{"formula": "monoclinic Ga3Cu2Hf2", "sg": "C2/m, monoclinic", "xc": "r2SCAN", "CIE L*": 77, "CIELAB a*": -2, "b*": 1, "chroma (C*_ab)": 2}
{"formula": "orthorhombic Pd5BaSi2", "sg": "Immm, orthorhombic", "xc": "r2SCAN", "CIE L*": 77, "CIELAB a*": 1, "b*": 2, "chroma (C*_ab)": 2}
{"formula": "tetragonal Ir4Ca2GeAs3", "sg": "P-4m2, tetragonal", "xc": "r2SCAN", "CIE L*": 76, "CIELAB a*": 0.00, "b*": 10, "chroma (C*_ab)": 10}
{"formula": "δ′-Ti2N", "xc": "r2SCAN", "CIE L*": 78, "CIELAB a*": 0.00, "b*": 1, "chroma (C*_ab)": 1}
{"formula": "monoclinic SnIn6Mg2", "sg": "C2/m, monoclinic", "xc": "r2SCAN", "CIE L*": 94, "CIELAB a*": 0.00, "b*": 0.00, "chroma (C*_ab)": 0.00}
{"formula": "tetragonal GaZnCu4TiSc", "sg": "P4/mmm, tetragonal", "xc": "r2SCAN", "CIE L*": 70, "CIELAB a*": 5, "b*": 3, "chroma (C*_ab)": 6}
{"formula": "hexagonal Zn3Ir2Zr3", "sg": "P-62m, hexagonal", "xc": "r2SCAN", "CIE L*": 78, "CIELAB a*": 2, "b*": -2, "chroma (C*_ab)": 3}
{"formula": "ω-phase Al7Cu2Fe", "xc": "r2SCAN", "CIE L*": 82, "CIELAB a*": 1, "b*": -2, "chroma (C*_ab)": 2}
{"formula": "CaLa4Y3Se8", "sg": "R-3m", "xc": "r²SCAN+rVV10", "CIE L*": 61, "CIELAB a*": 0.00, "b*": 35, "chroma (C*_ab)": 35}
{"formula": "orthorhombic FeCrB3", "sg": "Cmcm, orthorhombic", "xc": "r2SCAN", "CIE L*": 78, "CIELAB a*": -2, "b*": 4, "chroma (C*_ab)": 4}
{"formula": "Rb2SrInSb2", "sg": "Ibam", "xc": "r²SCAN+rVV10", "CIE L*": 63, "CIELAB a*": 5, "b*": -1, "chroma (C*_ab)": 5}
{"formula": "orthorhombic Ti2ZrGe", "sg": "Cmcm, orthorhombic", "xc": "r2SCAN", "CIE L*": 76, "CIELAB a*": 0.00, "b*": 1, "chroma (C*_ab)": 1}